Calculated properties

compound & system & theory & V/N_cation [Å³] & ⟨δ_polar⟩ of the anions from fluorite sites [Å] \\
\hline
polar orthorhombic HfO₂ (space group Pca2_1) with 6.25% of the cations replaced by Al and 6.25% by V & stress-free, Hf₂₈Al₂V₂O₆₄ SQS supercell, one configuration & r²SCAN+rVV10 & 32.99 & 0.195 \\